Crystal & Space group & expt. & Theory & Remark & ΔHf [eV per atom] \\
\hline
Ca2PtO4 & Pbam, orthorhombic & - & MACE-MPA-0 (machine-learned potential) & - & -2.16 \\
CdCu6Si & P-6m2, hexagonal & - & PET-MAD-S 1.6 (machine-learned potential) & - & 0.02 \\
WVSiGe & Pmm2 & - & r²SCAN+rVV10 & doubtful: it includes the strain energy of another functional's geometry & -0.04 \\
CsTlIn2Cl4 & P2/m, monoclinic & - & BLYP & - & -1.31 \\
Sc2O3 & R-3 & Sc2O3 (Ia-3): formation enthalpy = -455.4 kcal/mol (298 K) & r²SCAN+D3(BJ) & - & -3.82 \\
Ir2Si & P-62m, hexagonal & - & MS2 & doubtful: it includes the strain energy of another functional's geometry & -0.21 \\
CoNiB2 & Amm2, orthorhombic & - & WC & doubtful: it includes the strain energy of another functional's geometry & -0.35 \\
Sc2In3GaN6 & C2/m, monoclinic & - & r2SCAN meta-GGA & - & -0.68 \\
Cs2ZnGeTe4 & I-42m, tetragonal & - & PET-OMat-S (machine-learned potential) & - & -0.61 \\
Sr6SiGeO2 & Imm2, orthorhombic & - & HSE06 hybrid DFT & - & -1.41 \\
Y2NbVO8 & I-4 & - & DFT (PBEsol) & - & -3.17 \\
Ti2Al3 & C2/m, monoclinic & - & r2SCAN meta-GGA & - & -0.35 \\
TaNiCuAl & F-43m & - & mBEEF & - & -0.32 \\
AuGaS2 & I-42d, tetragonal & - & HSE06 hybrid DFT & - & -0.45 \\
MnP-type PdSn & - & - & rMS-RPBEl & - & -0.59 \\
Cs2PtH4 & I4/mmm & - & r2SCAN meta-GGA & - & -0.48 \\
CsAuHgTe2 & Cmme, orthorhombic & - & HSE06 hybrid DFT & - & -0.58 \\
stannic sulfide & Fd-3m, cubic & SnS2 (P-3m1): formation enthalpy = -153.6 kJ/mol, or -0.5307 eV/atom (298 K) & r²SCAN+D3(BJ) & - & -0.60 \\
CdZn2S2Te & Imm2, orthorhombic & - & r2SCAN meta-GGA & - & -0.75 \\
Ti3Ru4Ir & R-3m, rhombohedral & - & SCAN & - & -0.56 \\
Cd2SnSiAs4 & I-42m, tetragonal & - & SG4 & - & -0.01 \\
MnSi2 & P4/mmm & - & RPA@PBEsol & doubtful: it includes the strain energy of another functional's geometry & -0.25 \\
NbCo3Si4 & R3, rhombohedral & - & RPA@r²SCAN & - & -0.23 \\
TiTaW2 & F-43m, cubic & - & rVV10 & - & -0.03 \\